| Compound | Space group | Case | Method | Remark | Result |
|---|---|---|---|---|---|
| rhombohedral perovskite LaCuO₃ | - | uniaxial strain ε = -1.2% along [0001] | AM05 | - | density of states within about 0.2 eV of the Fermi level 0.272 states/eV per atom |
| CuRh₂Pt | I4/mmm | - | hybrid DFT (HSE06) | doubtful: the average over energy may be far from the value at the Fermi level itself, and can even change the other way | density of states within about 0.2 eV of the Fermi level 0.698 states/eV per atom |
| Sn₂PbSi | P3m1 | pressure: 4.5 GPa | DFT-PBEsol | - | density of states within about 0.2 eV of the Fermi level 0.185 states/eV per atom |
| Sc₃Ir₂In | P4/mmm | - | HISS | - | density of states within about 0.2 eV of the Fermi level 0.177 states/eV per atom |
| Ga4AlN2As3 | R3m | +1% biaxial strain in the (0001) plane | DFT (LDA) | - | density of states within about 0.2 eV of the Fermi level 0.111 states/eV per atom; energy relative to the unstrained cell 1.924 meV/atom; mean in-plane stress, positive in tension 1.751 GPa |
| Mo₂VSi₃ | Amm2 | - | r2SCAN+SOC | - | density of states within about 0.2 eV of the Fermi level 0.515 states/eV per atom |
| HfNbO₄ | I4̄m2 | pressure: 8 GPa | SCAN | - | density of states within about 0.2 eV of the Fermi level 0.783 states/eV per atom |
| RuSi | Pnma | - | DFT (r2SCAN) | - | density of states within about 0.2 eV of the Fermi level 0.645 states/eV per atom |
| WMoRuPt | Ama2 | - | SG4 | - | density of states within about 0.2 eV of the Fermi level 0.715 states/eV per atom |
| ZnMgPtSb | F-43m | on the lattice of LiMgPtSb | DFT (r2SCAN) | - | density of states within about 0.2 eV of the Fermi level 0.444 states/eV per atom; mean Fermi velocity 7.775 10⁵ m/s |
| Tl₂Ga₂AlAs₅ | R3m | - | HSEsol | - | density of states within about 0.2 eV of the Fermi level 0.015 states/eV per atom |
| Ti₂ZnGe₃ | Amm2 | +2% biaxial strain parallel to (100) | TASK | - | density of states within about 0.2 eV of the Fermi level 0.439 states/eV per atom |
| delta-AuSn | P6₃/mmc | uniaxial strain ε = +0.5% along [112̄0] | DFT (r2SCAN) | - | density of states within about 0.2 eV of the Fermi level 0.312 states/eV per atom; mean Fermi velocity 11.84 10⁵ m/s; Drude plasma energy (mean over directions) 7.458 eV; resistivity times mean free path, ρλ (mean over directions) 11.02 10⁻¹⁶ Ω m² |
| Y2LaNi | P4mm | - | hybrid DFT (HSE06) | - | density of states within about 0.2 eV of the Fermi level 1.178 states/eV per atom; mean Fermi velocity 3.001 10⁵ m/s |
| BaSrAgZn | R3m | - | DFT-PBEsol | - | density of states within about 0.2 eV of the Fermi level 0.831 states/eV per atom; shear modulus (Hill average) 8.37 GPa; Young's modulus (Hill average) 21.87 GPa; elastic constant C11 42.93 GPa; elastic constant C12 22.77 GPa; elastic constant C13 9.07 GPa |
| BaIrCuZn | R3m | - | PBEsol+U | - | density of states within about 0.2 eV of the Fermi level 0.489 states/eV per atom; mean Fermi velocity 4.530 10⁵ m/s |
| Nb₃Ru | P4/mmm | - | HISS | - | density of states within about 0.2 eV of the Fermi level 0.389 states/eV per atom; mean Fermi velocity 7.000 10⁵ m/s |
| PdB | Cmcm | - | DFT (r2SCAN) | - | density of states within about 0.2 eV of the Fermi level 0.352 states/eV per atom; mean Fermi velocity 5.781 10⁵ m/s; Drude plasma energy (mean over directions) 5.994 eV; resistivity times mean free path, ρλ (mean over directions) 9.587 10⁻¹⁶ Ω m² |
| Ca₂Os₂Ge₂C | C2/m | shear strain of +1.2% between the [010] and [001] directions | r2SCAN+SOC | - | density of states within about 0.2 eV of the Fermi level 0.332 states/eV per atom |
| Sr2SiAl7 | P-4m2 | - | DFT-PBEsol | - | density of states within about 0.2 eV of the Fermi level 0.311 states/eV per atom |
| MnRh2Ga | Fm-3m | -1.5% uniaxial strain along [001] | LDA+SOC | - | density of states within about 0.2 eV of the Fermi level 0.615 states/eV per atom; largest spin moment on one atom 3.278 μB; largest orbital moment on one atom, in size 0.037 μB |
| Zr2Ga | I4/mmm | - | rSCAN | - | density of states within about 0.2 eV of the Fermi level 0.821 states/eV per atom; mean Fermi velocity 3.757 10⁵ m/s |
| Lu3FeSb | P4/mmm | on the lattice of La3FeSb | DFT-PBEsol | - | density of states within about 0.2 eV of the Fermi level 1.066 states/eV per atom |
| HfNb₅Pd₂ | Immm | +2% biaxial strain parallel to (100) | DFT-PBEsol | - | density of states within about 0.2 eV of the Fermi level 1.058 states/eV per atom; energy relative to the unstrained cell 5.121 meV/atom; mean in-plane stress, positive in tension 2.591 GPa |
| Pt₂Zn₂Ge | P3̄m1 | - | MS1 | doubtful: the cell isn't fully relaxed | density of states within about 0.2 eV of the Fermi level 0.333 states/eV per atom |
| Sr2ZrAlO6 | Fm-3m | - | HISS | - | density of states within about 0.2 eV of the Fermi level 0.380 states/eV per atom |
| La₃AlO | Pm3̄m | - | hybrid DFT (HSE06) | doubtful | density of states within about 0.2 eV of the Fermi level 0.389 states/eV per atom |
| Cs2NaCdF6 | Fm-3m | +3.6% biaxial strain in the (001) plane | AM05 | - | density of states within about 0.2 eV of the Fermi level 0.956 states/eV per atom; energy relative to the unstrained cell 9.289 meV/atom; mean in-plane stress, positive in tension 2.136 GPa |
| W2AuPd3 | Pmm2 | +2.4% uniaxial strain along [001] | MS-PBEl | - | density of states within about 0.2 eV of the Fermi level 0.506 states/eV per atom; energy relative to the unstrained cell 8.498 meV/atom; uniaxial stress, positive in tension 7.325 GPa |
| Li₃Ga | Fm3̄m | -3.6% (110) biaxial strain, out-of-plane dimension fixed | DFT (LDA) | - | density of states within about 0.2 eV of the Fermi level 0.363 states/eV per atom; mean Fermi velocity 8.466 10⁵ m/s; energy relative to the unstrained cell 11.49 meV/atom; mean in-plane stress, positive in tension -3.760 GPa |
| WGa₂ | R3̄m | - | DFT (r2SCAN) | - | density of states within about 0.2 eV of the Fermi level 0.588 states/eV per atom |
| HfNb₂Mo | P4/mmm | shear strain of +3% between the [001] and [100] directions | optB88-vdW | - | density of states within about 0.2 eV of the Fermi level 1.219 states/eV per atom; mean Fermi velocity 4.251 10⁵ m/s; energy relative to the unstrained cell 2.175 meV/atom; shear stress 1.185 GPa |